1. KTlBr$_{2}$ (11-20) (space group P-3m1), 6.8 Å slab: PBEsol surface energy σ 0.20 J/m²